Q: What does WC give for Au3In2Sn [C2/m] (remark: doubtful: it relaxed to a cell whose proportions differ from the given one's by over 8%)?
A: The formation energy is -0.08 eV per atom.

Task: estimate the PET-OMat-S (machine-learned potential) result for monoclinic Al8C3Si3 [Cm].
Answer: formation energy 0.16 eV per atom

Task: estimate the PBEsol result for trigonal InGaSbAs [P3m1] (remark: doubtful: it includes the strain energy of another functional's geometry).
Answer: formation energy -0.14 eV per atom

Task: estimate the PET-OMat-S (machine-learned potential) result for Pt3In3Sn2 [Pm].
Answer: formation energy -0.34 eV per atom